DFT results

InLuBr$_{6}$ in C2 by r2SCAN+rVV10 -> ⟨V$_{Bader}$⟩(Lu) 14.0 Å³, ⟨V$_{Bader}$⟩(In) 15.1 Å³, ⟨V$_{Bader}$⟩(Br) 37.3 Å³
Zr2PdGa8 in P4/mmm by DFT-r2SCAN -> modulus of the palladium nuclear quadrupole coupling e²Qq/h 35.8 MHz, highest NQR transition frequency for Pd 10.7 MHz
Ga$_{2}$ZnMg$_{5}$ in P6$_{3}$/mmc by DFT-r2SCAN -> L* (CIELAB colour) 90, a* (CIELAB colour) -2, colour coordinate b* -2, chroma in the CIE L*a*b* colour space 3
BiGaIn in P2$_{1}$/m by r2SCAN+rVV10 -> resistivity–mean free path product along the worst axis 13.3 ×10⁻¹⁶ Ω m²
RhCrAlO$_{6}$ in P4$_{2}$nm by DFT-r2SCAN -> N(E$_{F}$) 0.26 per eV per atom
Ir$_{11}$Mg$_{6}$B$_{5}$ in Pmm2 by DFT-r2SCAN -> volume per atom 13 Å³/atom
Pd$_{3}$Sr$_{2}$Si$_{5}$ in Ibam by DFT-r2SCAN -> interband ε$_{2}$ at 3 eV 9.0, interband ε$_{2}$ at 5 eV 7.5
Co4Pt in Imma by DFT-r2SCAN -> enthalpy of formation 0.0 eV atom⁻¹
Sn$_{2}$Ir$_{2}$Ba$_{2}$B in C2/m, 193Ir Mössbauer effect by DFT-r2SCAN -> δ(Ir) relative to metallic Ir 0.81 mm/s
Ga$_{6}$Nd in P4/nbm by DFT-r2SCAN -> average Bader charge of Nd 1.39 e, average Bader charge of Ga -0.23 e
AlFeMgO$_{4}$ in Imma by r2SCAN+U -> computed smallest direct gap 3.14 eV
NbPd5P in P4/mmm by DFT-r2SCAN -> average Bader charge of Nb 1.49 e, average Bader charge of Pd -0.28 e, average Bader charge of P -0.07 e
Tl$_{3}$Rb$_{2}$CsCl$_{6}$ in C2/m by r2SCAN+rVV10 shifted to the HSE06 gap -> direct absorption onset at α = 1 μm⁻¹ 4.78 eV, computed absorption onset relative to the band gap 0.43 eV, direct absorption onset at α = 10 μm⁻¹ 5.28 eV, 589 nm absorption coefficient due to k-conserving transitions 0.00 per μm, ideal PCE at 0.5 μm absorber thickness (direct transitions only) 0.0 %
PaRb$_{3}$O$_{4}$ in P2/c by DFT-r2SCAN -> electronic band gap at the r2SCAN level without SOC 3.60 eV
Sn$_{6}$Ti$_{10}$B in P-31m by DFT-r2SCAN -> average Bader charge of Ti 1.13 e, average Bader charge of Sn -1.54 e, average Bader charge of B -2.02 e
La$_{8}$Sb$_{5}$Se in I-4 by r2SCAN+rVV10 -> K$_{0}$ 60 GPa
Ga$_{3}$MnSc$_{3}$ in C2/m by DFT-r2SCAN -> average Bader charge of Sc 1.50 e, average Bader charge of Mn -0.18 e, average Bader charge of Ga -1.44 e
AlGa$_{3}$Pt$_{4}$Ca$_{2}$ in P-4m2 by DFT-r2SCAN -> spectral extent of optical hyperbolicity 0.00 eV, average interband contribution to Im(ε) in the 800–2500 nm range 51
Ga$_{2}$InZn$_{2}$ in P4/mbm by DFT-r2SCAN -> electron occupation of the 4s subshell per gallium atom 1.5, normalized first moment of the occupied Ga 4s projected density of states about E$_{F}$ -5.53 eV, electron occupation of the 4p subshell per gallium atom 2.4, normalized first moment of the occupied Ga 4p projected density of states about E$_{F}$ -3.93 eV
Dy2CoGa8 in P4/mmm by DFT-r2SCAN -> ⟨V$_{Bader}$⟩(Dy) 16.0 Å³, ⟨V$_{Bader}$⟩(Co) 14.0 Å³, ⟨V$_{Bader}$⟩(Ga) 18.4 Å³
Mn3F8·12H2O in P-1 by r2SCAN+U+rVV10 -> density of states effective mass for electrons 18 m₀, conduction band effective density of states N$_{c}$ at 300 K 1.8e+21 cm⁻³, gap to the next-higher conduction band in the same spin channel 0.03 eV, E$_{CBM}$(opposite spin) − E$_{CBM}$ 1.97 eV, density of states effective mass of holes 15 m₀, valence band effective density of states N$_{v}$ at 300 K 1.5e+21 cm⁻³
Pb$_{2}$TiO$_{9}$As$_{2}$ in P2$_{1}$/c by DFT-r2SCAN -> hole mass along an axis tilted 7° from [101] 1.6 m₀, b-axis hole mass m$_{h}$,b 3.2 m₀, hole mass along an axis tilted 3° from [10−1] 7.6 m₀
C$_{5}$H$_{9}$GdN$_{2}$O$_{8}$ in C222$_{1}$ by DFT-HSE06 -> computed smallest direct gap 6.44 eV
MnPt6Al in P4/mmm by DFT-r2SCAN -> d(log moment)/d(log volume) 0.53, bulk modulus 236 GPa
RuBiS in P2$_{1}$/c by DFT-r2SCAN -> ratio of bulk to shear moduli (K/G) 1.57, compressional wave velocity 4.93 km s⁻¹, sound velocity v$_{T}$ (shear mode) 2.89 km s⁻¹, average speed of sound 3.21 km s⁻¹, Debye temperature T$_{D}$ 353 K, minimal lattice thermal conductivity (k$_{min}$) 0.82 W/m·K
AuCuMgSc in F-43m by DFT-r2SCAN -> real part of the dielectric constant at a wavelength of 633 nm -6.2, Im(ε) at 633 nm 5.8
In$_{6}$CuSr in P4/mmm by DFT-r2SCAN -> small-sphere absorption in water over the 400–700 nm range 11 μm²/μm³, small-sphere absorption in water over the 700–1350 nm range 3.9 μm²/μm³
HoCu2Si2 in I4/mmm by DFT-r2SCAN -> ⟨V$_{Bader}$⟩(Ho) 15.5 Å³, ⟨V$_{Bader}$⟩(Cu) 13.7 Å³, ⟨V$_{Bader}$⟩(Si) 16.9 Å³
Zn$_{3}$PdLa$_{2}$Ge$_{4}$ in P-4m2 by DFT-r2SCAN -> electron occupation of the 5d subshell per lanthanum atom 2.3, normalized first moment of the occupied La 5d projected density of states about E$_{F}$ -2.82 eV, electron occupation of the 4f subshell per lanthanum atom 0.2, normalized first moment of the occupied La 4f projected density of states about E$_{F}$ -1.76 eV, electron occupation of the 4d subshell per palladium atom 9.3, normalized first moment of the occupied Pd 4d projected density of states about E$_{F}$ -3.29 eV
Ni$_{7}$MgP$_{2}$ in I4/mmm by DFT-r2SCAN -> resistivity–mean free path product along the worst axis 14.9 ×10⁻¹⁶ Ω m²
Pt$_{3}$Rh$_{3}$V$_{2}$ in Pmmm by DFT-r2SCAN -> magnitude of the spin contribution to the vanadium magnetic moment in the presence of SOC 1.15 Bohr magnetons, magnitude of the spin contribution to the rhodium magnetic moment in the presence of SOC 0.37 Bohr magnetons, total spin magnetization with SOC 1.00 μB per formula unit
C12H8N2O4Pd in P21/c by DFT-HSE06 -> computed smallest direct gap 3.53 eV, computed energy gap including spin-orbit interaction 3.50 eV